Computed values

MACE-MPA-0 (machine-learned potential) predicts that Na<sub>3</sub>Se<sub>4</sub>Ta (space group No. 121) has a Hill-averaged shear modulus G<sub>H</sub> of 5.15 GPa, an isotropic Young's modulus in the Voigt–Reuss–Hill (VRH) scheme of 14.34 GPa, an elastic stiffness constant C<sub>11</sub> of 28.83 GPa, an elastic stiffness constant C<sub>12</sub> of 19.79 GPa, an elastic stiffness constant C<sub>13</sub> of 19.44 GPa and an elastic stiffness constant C<sub>33</sub> of 25.53 GPa.

PBEsol predicts that AuCuPd (space group No. 107) (on the lattice of PdAuAg) has an electrical resistivity at 300 K of 4.1 μΩ cm.